Simulation summary

| formula | case | functional | remark | result |
|---|---|---|---|---|
| Ru(EtCp)2 adsorbed on amorphous SiO2 with 2.1 OSiMe3 and 2.1 OH per nm² | molecular adsorption, coverage 0.69 nm⁻² | r2SCAN+rVV10 | one small patch, and a learned potential made the glass | adsorption-induced deformation energy of the surface 0.30 eV; adsorbate contribution to the deformation energy 0.06 eV; E_int between the deformed adsorbate and surface -1.19 eV; nonlocal vdW term of the adsorption energy -0.65 eV |
| CO on the (101) face of fluorinated anatase TiO₂ with 5.2 terminal F and 5.2 bridging F per nm² | molecular adsorption, coverage 0.86 nm⁻² | r2SCAN+rVV10 | - | adsorption-induced deformation energy of the surface 0.01 eV; adsorbate contribution to the deformation energy 0.00 eV; E_int between the deformed adsorbate and surface -0.16 eV; nonlocal vdW term of the adsorption energy -0.09 eV; change in zero-point energy upon adsorption 0.02 eV; highest adsorbate harmonic frequency 2201 cm⁻¹ |
| acetylacetone (enol) adsorbed on chlorinated monoclinic HfO2(-111), with 2.3 terminal Cl and 6.9 bridging Cl per nm² | coverage 0.76 per nm², intact | r2SCAN+rVV10 | - | adsorption-induced deformation energy of the surface 0.01 eV; adsorbate contribution to the deformation energy 0.01 eV; E_int between the deformed adsorbate and surface -0.58 eV; nonlocal vdW term of the adsorption energy -0.36 eV |
| RuCp2 adsorbed on Si(100)-(2×1), with one NH2 and one H on each dimer, and every NH2 on the same side of the row | coverage 0.85 per nm², intact | r2SCAN+rVV10 | - | adsorption-induced deformation energy of the surface 0.06 eV; adsorbate contribution to the deformation energy 0.01 eV; E_int between the deformed adsorbate and surface -0.72 eV; nonlocal vdW term of the adsorption energy -0.40 eV |
| Hf(OMe)4 adsorbed on TiN(111), with a full layer of NH in the places of the next N | molecular adsorption, coverage 1.08 nm⁻² | r2SCAN+rVV10 | an idealized termination | adsorption-induced deformation energy of the surface 0.78 eV; adsorbate contribution to the deformation energy 2.84 eV; E_int between the deformed adsorbate and surface -4.75 eV; nonlocal vdW term of the adsorption energy -0.82 eV |
| disilazane adsorbed on hydroxylated α-Al2O3(0001), with 15.3 bridging OH per nm² | molecular adsorption, coverage 0.73 nm⁻² | r2SCAN+rVV10 | - | adsorption-induced deformation energy of the surface 0.05 eV; adsorbate contribution to the deformation energy 0.02 eV; E_int between the deformed adsorbate and surface -0.85 eV; nonlocal vdW term of the adsorption energy -0.30 eV |